compound	functional	remark	E°_red (vs. SHE) [V]
aqueous half-reaction [MoCl2(OH)3(H2O)]⁻ + H⁺ + e⁻ ⇌ [MoCl2(OH)2(H2O)2]⁻	ωB97M-V/C-PCM//B3LYP-D4 with no outer waters	the same calculation in ωB97M-V/SMD missed its lab check	-0.37